PBEsol gives BaMg$_{3}$Pd$_{2}$ (space group P6/mmm) an energy of formation of -0.45 eV/atom.
Boltzmann equation in PET-MAD, on a structure that the potential relaxed and DFT didn't gives FePS (space group P2$_{1}$/c) (temperature: 300) a share of the lattice thermal conductivity that is tunnelling between modes at 300 K by the Boltzmann equation in a learned potential of 0.0 %, a share of the heat-carrying phonons' scattering that is by four-phonon collisions at 300 K by the Boltzmann equation in a learned potential of 6 % and a free path beyond which half of the heat is carried at 300 K by the Boltzmann equation in a learned potential of 77.3 nm.
PBEsol predicts that Y$_{2}$PdAg (space group Fm-3m) has an energy of formation of -0.59 eV/atom.
r2SCAN predicts that Ti$_{3}$O$_{3}$N$_{2}$F$_{4}$ (space group Amm2) has a largest atomic moment of 0.54 μB, a magnetisation of 0.00 T, a size of the spin polarisation at Fermi level of 0.0 % and a lead of parallel spins over the best other order of -33 meV per magnetic atom.
HSE06 gives AcOI (actinium oxyiodide) (space group P4/nmm) a calculated least direct gap of 4.80 eV.
an independent-particle absorption spectrum (r2SCAN, shifted to HSE06's gap) gives NaSiC$_{2}$ (space group P-3m1) (gap: HSE06, wavelength: 589, thickness: 500) a calculated height of the onset of absorption above the band gap of 0.00 eV, a refractive index at 589 nm of 2.52 and a birefringence at 589 nm of 0.152.
HSE06 predicts that Ba$_{2}$Pb(PO$_{4}$)$_{2}$ (space group R-3m) has a calculated least direct gap of 5.96 eV.
r2SCAN gives FeOsAu$_{3}$Al$_{3}$ (space group P4mm) a volume of 14.8 Å³/atom.
r2SCAN predicts that CdGaSbS$_{4}$ (space group I-4) has an electronic permittivity of 9.57.
r2SCAN+rVV10 predicts that RbTlCl$_{2}$ (space group P4/mmm) has an energy of formation of -1.74 eV/atom.
r2SCAN, for the best-conducting or the mean polarisation predicts that BaRh$_{2}$P$_{2}$ (space group I4/mmm) has an energy of the lowest plasmon for the best-conducting or the mean polarisation of 11.36 eV.
PBEsol predicts that LaPtSi (space group I4$_{1}$md) has a logarithmic mean energy of the phonons that couple of 12.1 meV, a London penetration depth without defects of 93 nm, a coherence length without defects of 41 nm, a spread of the superconducting gap over the Fermi surface of 56 % and a product of λ and the phonons' mean square energy of 219 meV².
self-consistent phonons (a learned potential corrected by r2SCAN+rVV10, on DFT's structure as the potential relaxed it when warm) predicts that MgBe$_{2}$Cl$_{6}$ (space group C2/c) (temperature: 300) has a lowest static frequency in the superlattice at 300 K by SCPH in a potential corrected to r2SCAN of 44 cm⁻¹, a static frequency of the softest mode that doubles the cell at 300 K by SCPH in a potential corrected to r2SCAN of 44 cm⁻¹, a static frequency of the lowest optical mode at Γ at 300 K by SCPH in a potential corrected to r2SCAN of 73 cm⁻¹, an anharmonicity σ, with zero-point motion, at 300 K by SCPH in a potential corrected to r2SCAN of 0.28, a volume at 300 K by SCPH in a potential corrected to r2SCAN of 20.64 Å³ per atom and a vibrational free energy at 300 K by SCPH in a potential corrected to r2SCAN of 8.8 meV per atom.
r2SCAN predicts that NaNbO3 (space group R3c) has a hydrostatic piezoelectric coefficient of 13.9 pC/N, a least principal strain coefficient in a field along the polar axis of -0.9 pC/N, a largest piezoelectric shear coefficient of 174.2 pC/N and a largest coupling of a shear thickness vibration of 65.3 %.
r2SCAN gives LiBeBN2 (space group Pc) a density of 2.00 g/cm³ and a cohesive energy of 5.34 eV/atom.
r2SCAN, for the best-conducting or the mean polarisation predicts that MgCu$_{2}$Ga (space group Fm-3m) (remark: above a zero of ε1 at 1.71 eV that is too damped to count) has an energy of the lowest plasmon for the best-conducting or the mean polarisation of 14.71 eV.